Calculated properties

DFT (r2SCAN) run on bismuth sulphide (Bi2S3), isolated sheet finished: electron affinity (EA) = 5.31 eV
WC run on CdSeMoO6, sheet, -3% biaxial strain in its plane finished: electron affinity (EA) = 5.38 eV
DFT (r2SCAN) run on stannic selenide (SnSe2), isolated sheet finished: electron affinity (EA) = 5.23 eV
HSE06@PBE run on MoWS2Te2, isolated sheet finished: electron affinity (EA) = 3.50 eV